Calculated properties

* zirconium mononitride (space group Fm-3m), in compression along [100], other stresses relaxed: r²SCAN (remark: past the first instability in r2SCAN) stiffness of the softest long-wavelength acoustic mode at 14% compressive strain 0.8 GPa, stiffness of the softest long-wavelength acoustic mode at 22% compressive strain -202.8 GPa
* boron arsenide (space group F-43m), under a constant hydrostatic pressure of 4 GPa, in shear on (111) along [11-2], other stresses relaxed, stress and strain counted from the hydrostatic state: r²SCAN ρv² of the slowest elastic wave under 35% shear strain 11.3 GPa
* GaSb (space group F-43m), under a constant hydrostatic tension of 2 GPa, in shear on (111) along [11-2], other stresses relaxed, stress and strain counted from the hydrostatic state: r²SCAN ρv² of the slowest elastic wave under 24.5% shear strain 5.7 GPa
* tantalum trialuminide (space group I4/mmm), D022 structure, in shear on (001) along [010], other stresses relaxed: r²SCAN ρv² of the slowest elastic wave under 14% shear strain 46.1 GPa, ρv² of the slowest elastic wave under 21% shear strain 19.6 GPa
* cobalt aluminide (space group Pm-3m), in compression along [111], other stresses relaxed: r²SCAN stiffness of the softest long-wavelength acoustic mode at 12% compressive strain 77.6 GPa
* NaCl (space group Fm-3m), in shear on (001) along [110], other stresses relaxed: r²SCAN ρv² of the slowest elastic wave under 28% shear strain 2.5 GPa
* tantalum disilicide (space group P6_222), C40 structure, in shear on (11-20) along [0001], other stresses relaxed: r²SCAN ρv² of the slowest elastic wave under 19.2% shear strain 32.6 GPa
* tungsten (space group Pm-3n), A15 structure, in tension along [111], other stresses relaxed: r²SCAN minimum acoustic wave modulus ρv_min² (15% strain in tension) 48.4 GPa